First-principles data

BKS (force field) gives alpha-cristobalite SiO2 (P41212, No. 92) an E − E(P43212) of 0.00 meV atom⁻¹.